CF2/Si(111)-(2×2) adatom/rest-atom reconstruction (bare), intact molecule, surface coverage 0.65 nm^-2; r2SCAN+rVV10 (remark: this method missed its lab check; the gap nearly closes, so it's sensitive to the cell and method; at best metastable, as a reacted form is lower in r2SCAN+rVV10); ΔE_ads (negative means binding): -1.94 eV
Mo(C6H6)2 adsorbed on Mo(110) with a precoverage of 9.1 CO nm⁻², supercell area of 1.75 nm²; optB88-vdW//rev-vdW-DF2 (remark: the same calculation in rev-vdW-DF2 missed its lab check on clean surfaces; the program warned about an electronic state); binding energy to the surface (negative if bound): -2.17 eV; ΔE_ads relative to the clean surface (positive = weaker adsorption): -0.31 eV
MoOBr adsorbed on Si-terminated Mo3Si(110) precovered with 17.7 Si per nm², 1.35 nm² cell; r2SCAN+rVV10//rev-vdW-DF2 (remark: the same calculation in rev-vdW-DF2 missed its lab check on clean surfaces; the surface itself rearranges; the search may have missed a lower arrangement of the layer); binding energy to the surface (negative if bound): -5.41 eV; ΔE_ads relative to the clean surface (positive = weaker adsorption): -0.24 eV
PH3 adsorbed on clean tetragonal W2N(001) (β-Mo2N type), intact molecule, surface coverage 0.68 nm^-2; r2SCAN+rVV10 (remark: this method missed its lab check; the surface is metastable, as it has a lower form; at best metastable, as a reacted form is lower in r2SCAN+rVV10); ΔE_ads (negative means binding): -1.58 eV
Si2Cl6–MoSi2(110) adsorption system (tetragonal substrate, molybdenum/silicon surface termination); optB88-vdW//rev-vdW-DF2 (remark: the same calculation in rev-vdW-DF2 missed its lab check); binding energy to the surface (negative if bound): -2.11 eV; formation energy (gas-phase references: HCl, SiH4, H2): -7.02 eV
CH3CH2OH adsorbed on Ru(0001) precovered with 2.9 tmm per nm², 1.02 nm² cell, tmm: trimethylenemethane; rev-vdW-DF2 (remark: this method missed its lab check on clean surfaces); binding energy to the surface (negative if bound): -0.32 eV
SiH2(NEt2)2 adsorbed on W(110), with half a layer of O in threefold hollows (2×1), intact molecule, surface coverage 0.59 nm^-2; vdW-DF2 (remark: not checked against measurements; at best metastable, as a reacted form is lower in r2SCAN+rVV10); ΔE_ads (negative means binding): -0.47 eV
SiH3(NMe2) adsorbed on bare amorphous HfO2, intact molecule, surface coverage 0.84 nm^-2; ωB97M-V//r2SCAN+rVV10 (remark: not checked against measurements; one small patch, and a learned potential made the glass); ΔE_ads (negative means binding): -2.20 eV